| Formula | Symmetry | System | Functional | Average DOS within approximately ±0.4 eV of the Fermi level [states/eV per atom] |
|---|---|---|---|---|
| tetragonal CaPd2Ag4 | I4/mmm | point defect Ag_{i}⁰, 28-atom cell | LDA | 0.353 |
| orthorhombic Ge3Si3C2 | Pmm2 | point defect V_{Si}⁰ (site 2 of 3), 32-atom cell | BLYP | 0.149 |
| rhombohedral Hf3WAl8 | R3m | - | optB88-vdW | 0.484 |
| triclinic Ca3PtZn3 | P-1 | point defect Cu_{Zn} (9-fold site), 1 in 12 | BEEF-vdW | 0.591 |